First-principles data

## Sc2InN3 [C2/m], (100) surface, 6.8 Å film
PBEsol results
mean nearest-neighbour distance: 2.226 Å
vertical distance between the film's topmost and bottommost nuclei: 4.535 Å
shortest interatomic contact: 2.191 Å

## Al4As3P [P-43m, no. 215]
PBE+D3(BJ) results
estimated Vickers hardness (empirical correlation): 6.523 GPa
longitudinal sound speed in the polycrystalline material: 6.266 km s⁻¹
polycrystalline transverse sound velocity: 3.565 km s⁻¹
Debye characteristic temperature from elastic data: 419.8 K